HSE gives Zn on Ga's site next to a vacancy of Ga in wurtzite GaN in P63mc (net spin 2 μB at charge 0 and 3 μB at charge -1, in a metastable form at charge 0) (remark: the same atoms are lower as another defect; may be a broken-symmetry spin state; the spin is unsure; the carrier's state changes on the way, so the curve is extrapolated; the carrier changes its orbital on the way; from an extrapolated curve; such barriers missed their lab check, and real ones can be far lower) a classical barrier for electron capture at charge state 0 (configuration-coordinate diagram) of 2.09 eV.